{"compound": "reaction intermediate of Pt(CH2CHCH2)2 + BH3 → PtH(CH2CHCH2) + BH2CH2CHCH2 (ligand exchange, gas phase)", "system": "singlet spin state, old bonds retained alongside the new", "method": "ωB97M-V//ωB97X-D3(BJ)", "remark": "not checked against measurements", "enthalpy relative to the separated reactants at 298 K [kJ/mol]": -108.3}
{"compound": "TaF/Si-terminated TaSi2(10-12) with an Cl precoverage of 3.9 nm⁻²", "system": "surface cell area 1.53 nm²", "method": "r2SCAN+rVV10//rev-vdW-DF2", "remark": "the same calculation in rev-vdW-DF2 missed its lab check on clean surfaces", "E_f [reference phases: Ta(s), HF(g), H2(g)] [eV]": -1.66, "change in E_ads with respect to the pristine surface (positive = less strongly bound) [eV]": 0.17}